Within hybrid DFT (HSE06), Ca2CrNbO6 (C2/m) is found to have a maximum local spin moment of 2.812 μ_B.